* Sc2MnGe2 (space group P4/mbm), (100) surface, 6.5 Å film: r2SCAN+rVV10 (remark: not the ground state; doubtful) spin polarization near the Fermi level -9.67 %
* tetragonal V2MoAu(001) surface (space group No. 129), 12.3 Å thick film: BEEF-vdW N(E) within ~0.2 eV of EF 0.962 states/eV per atom
* tetragonal Rb2PdH4(100) surface (space group No. 136), 5.8 Å thick film: HISS theoretical energy band gap 4.58 eV
* orthorhombic NaCoF3(100) surface (space group No. 62), 11.2 Å thick film: DFT (r2SCAN) (remark: not the ground state) highest spin moment of any atom 2.696 μB
* tetragonal Ti4Nb3(101) surface (space group No. 139), 9.7 Å thick film: OFR2 (remark: doubtful: it includes the strain energy of another functional's geometry) surface energy σ 2.09 J m-2
* rhombohedral Sc2BiS(11-20) surface (space group No. 166), 3.8 Å thick film: DFT (PBEsol) workfunction 3.73 eV
* Ta4Mn (space group I4/m), (110) surface, 15.3 Å film: DFT (PBEsol) surface energy σ 2.91 J m-2
* monoclinic CsKAgSb (space group No. 11), neutral Sb interstitial, 32-atom cell, μi = μi(pure element): MACE-MPA-0+D3(BJ) (machine-learned potential) formation energy 1.02 eV
* tetragonal MoAl(100) surface (space group No. 129), 8.0 Å thick film: vdW-DF-cx N(E) within ~0.2 eV of EF 0.904 states/eV per atom
* HfTi2MoN4 (space group P-3m1), (11-20) surface, 7.3 Å film: r2SCAN+SOC workfunction 3.48 eV
* monoclinic Ag2CrGaO4 (space group No. 12), neutral Ag vacancy defect, 32-atom cell, μi = μi(pure element): DFT (r2SCAN) formation energy 1.24 eV
* monoclinic ordered MgSe0.5Te0.5 (space group No. 8), Sb on the Se site (site 2 of 2), 1 in every 12 substituted: r2SCAN+rVV10 (remark: doubtful: it includes the strain energy of another functional's geometry) ΔE_sub 3.31 eV
* tetragonal YRh2Sn (space group No. 139): MACE-MPA-0 (machine-learned potential) (remark: doubtful: it relaxed to a cell whose proportions differ from the given one's by over 8%) compression modulus 116 GPa
* AuNiSb (space group F-43m), neutral Au vacancy, 24-atom cell, from the pure elements: SCAN+rVV10 (remark: doubtful: it includes the strain energy of another functional's geometry) formation energy 0.87 eV
* fluorite-type PtIn2(311) surface, 7.7 Å thick film: DFT (LDA) theoretical energy band gap 0.00 eV
* monoclinic LuInSe2 (space group No. 8): r2SCANh theoretical energy band gap 1.24 eV